r2SCAN+rVV10 gives VPt2S3Se3 (P3m1) a cell volume per atom of 19.7 A^3/atom.